DFT results

We ran ωB97X-D3(BJ) on the gas-phase protolysis RhCp(CO)2 + CH3OH → Rh(CH3O)(CO)2 + CpH and found that its S(products) − S(reactants) at 298 K and 1 bar is 26.1 J/(mol K) and its reaction zero-point energy change ΔE_ZPE is -3.9 kJ mol⁻¹.

We ran ωB97X-D3(BJ) on gas-phase protolytic ligand exchange between PtCl₂(CO)₂ and CH₃CH(CH₃)OH forming Pt(CH₃CH(CH₃)O)Cl(CO)₂ and HCl and found that its S(products) − S(reactants) at 298 K and 1 bar is -30.8 J/(mol K) and its reaction zero-point energy change ΔE_ZPE is -10.6 kJ mol⁻¹.

We ran ωB97X-D3(BJ) on the gas-phase ligand-exchange reaction RhCl(CO)₂ + Al(CH₃)₃ → Rh(CH₃)(CO)₂ + Al(CH₃)₂Cl and found that its S(products) − S(reactants) at 298 K and 1 bar is 9.9 J/(mol K) and its reaction zero-point energy change ΔE_ZPE is 0.7 kJ mol⁻¹.

When the gas-phase insertion pathway from AlCl₃ + SiF₂ to Al(SiClF₂)Cl₂ is calculated with ωB97X-D3(BJ), the S(products) − S(reactants) at 298 K and 1 bar is -142.2 J/(mol K) and the reaction zero-point energy change ΔE_ZPE is 6.9 kJ mol⁻¹.

When the gas-phase reaction Mo(cyclo[CH2CHCHCHCHCHCH])(CO)2 + SiH3OH → MoH(cyclo[CH2CHCHCHCHCHCH])(OSiH3)(CO)2 (second reactant: a molecular model of a lone silanol, in its smallest model; surface modeled: silica) is calculated with ωB97X-D3(BJ), the S(products) − S(reactants) at 298 K and 1 bar is -170.7 J/(mol K) and the reaction zero-point energy change ΔE_ZPE is -0.4 kJ mol⁻¹.

When the gas-phase ligand exchange Cu(iPr-amd) + Al(CH3)2Cl → CuCl + Al(iPr-amd)(CH3)2 (iPr-amd: N,N'-diisopropylacetamidinate) is calculated with ωB97X-D3(BJ), the S(products) − S(reactants) at 298 K and 1 bar is -32.2 J/(mol K) and the reaction zero-point energy change ΔE_ZPE is 3.3 kJ mol⁻¹.

When the gas-phase protolysis HfF4 + N2H4 → Hf(NH2NH)F3 + HF is calculated with ωB97X-D3(BJ), the S(products) − S(reactants) at 298 K and 1 bar is -8.7 J/(mol K) and the reaction zero-point energy change ΔE_ZPE is -7.7 kJ mol⁻¹.

We ran ωB97X-D3(BJ) on the gas-phase silylation TiCl4 + SiHCl3 → Ti(SiCl3)Cl3 + HCl and found that its S(products) − S(reactants) at 298 K and 1 bar is -8.3 J/(mol K) and its reaction zero-point energy change ΔE_ZPE is -7.3 kJ mol⁻¹.

When the gas-phase oxidative addition Ru(PhEt) + CH3OH → RuH(CH3O)(PhEt) (PhEt: ethylbenzene) is calculated with ωB97X-D3(BJ) (ωB97X-V for some structures), the S(products) − S(reactants) at 298 K and 1 bar is -177.9 J/(mol K) and the reaction zero-point energy change ΔE_ZPE is 2.0 kJ mol⁻¹.

When the gas-phase abstraction Ir(acac)(CO)2 + H → Ir(CH3C(O)CHC(CH2)O)(CO)2 + H2 (acac: acetylacetonate) is calculated with ωB97X-D3(BJ), the S(products) − S(reactants) at 298 K and 1 bar is 18.3 J/(mol K) and the reaction zero-point energy change ΔE_ZPE is -8.3 kJ mol⁻¹.

We ran ωB97X-D3(BJ) on the gas-phase abstraction Ir(acac)(cod) + OH → Ir(cyclo[CH2CH2CHCHCH2CHCHCH])(acac) + H2O (acac: acetylacetonate, cod: 1,5-cyclooctadiene) and found that its S(products) − S(reactants) at 298 K and 1 bar is 21.0 J/(mol K) and its reaction zero-point energy change ΔE_ZPE is -3.9 kJ mol⁻¹.

We ran ωB97X-D3(BJ) on the gas-phase addition Nb((CH3)3CN)(N(CH3)2)3 + HCl → Nb((CH3)3CNH)(N(CH3)2)3Cl and found that its S(products) − S(reactants) at 298 K and 1 bar is -151.3 J/(mol K) and its reaction zero-point energy change ΔE_ZPE is 20.0 kJ mol⁻¹.